| formula | symmetry | theory | result | experiment |
|---|---|---|---|---|
| AlVI6 | C2/m | r2SCAN+rVV10 | density 4.55 g/cm³; energy above competing phases 71 meV/atom; cohesive energy 2.82 eV/atom | - |
| AgCuKO<sub>4</sub> | C2/m | r2SCAN | density 4.05 g/cm³; energy above competing phases 185 meV/atom; cohesive energy 3.24 eV/atom; states at Fermi level 0.38 per eV per atom | - |
| LiPt | P2<sub>1</sub>3 | PBE | density 12.37 g/cm³; energy above competing phases 239 meV/atom; cohesive energy 3.95 eV/atom; states at Fermi level 0.72 per eV per atom | - |
| Be<sub>2</sub>Mn | P6<sub>3</sub>/mmc | r2SCAN | density 4.32 g/cm³; cohesive energy 3.84 eV/atom; states at Fermi level 0.136 per eV per atom | density = 4.494 g/cm³ (X-ray density) |
| Cs<sub>2</sub>HNiO<sub>5</sub>P | P2<sub>1</sub>/m | r2SCAN | density 4.47 g/cm³; energy above competing phases 36 meV/atom; cohesive energy 4.53 eV/atom | - |
| Cd<sub>2</sub>Ti<sub>3</sub> | I4/mmm | r2SCAN+rVV10 | density 6.71 g/cm³; energy above competing phases 37 meV/atom; cohesive energy 3.53 eV/atom; states at Fermi level 0.75 per eV per atom | - |
| BFe<sub>4</sub>N<sub>4</sub> | I-4 | r2SCAN | density 5.47 g/cm³; energy above competing phases 259 meV/atom; cohesive energy 5.03 eV/atom; states at Fermi level 0.21 per eV per atom | - |
| GaGe<sub>3</sub>Mn<sub>2</sub>Y<sub>2</sub> | I-4m2 | r2SCAN | density 6.27 g/cm³; energy above competing phases 10 meV/atom; cohesive energy 4.28 eV/atom; states at Fermi level 0.32 per eV per atom | - |
| Ba<sub>3</sub>BiBr<sub>3</sub>O<sub>3</sub> | Pnma | r2SCAN+rVV10 | density 5.56 g/cm³; energy above competing phases 9 meV/atom; cohesive energy 4.71 eV/atom | - |
| AsSeU | P4/nmm | r2SCAN+rVV10 | density 9.52 g/cm³; energy above competing phases -85 meV/atom; cohesive energy 5.24 eV/atom; states at Fermi level 0.53 per eV per atom | density = 9.831 g/cm³ (PbFCl type, X-ray diffraction) |
| LaMoC2 | P63/mmc | r2SCAN | density 7.46 g/cm³; energy above competing phases 117 meV/atom; cohesive energy 6.36 eV/atom; states at Fermi level 0.42 per eV per atom | - |
| BeLiN | P2<sub>1</sub>/c | r2SCAN+rVV10 | density 1.99 g/cm³; cohesive energy 4.46 eV/atom | - |
| PbPdY<sub>2</sub> | Fm-3m | PBE | density 8.12 g/cm³; energy above competing phases 105 meV/atom; cohesive energy 4.40 eV/atom; states at Fermi level 0.70 per eV per atom | - |
| Ni<sub>6</sub>O<sub>11</sub>U<sub>2</sub> | P4/mmm | r2SCAN+U | density 7.15 g/cm³; energy above competing phases 54 meV/atom | - |
| Heusler GaRu<sub>2</sub>Ta | - | r2SCAN | density 12.93 g/cm³; cohesive energy 6.50 eV/atom; states at Fermi level 0.016 per eV per atom | - |
| CrB-type VB | Cmcm | PBE | density 5.65 g/cm³; cohesive energy 6.67 eV/atom; states at Fermi level 0.31 per eV per atom | density = 5.6 g/cm³ |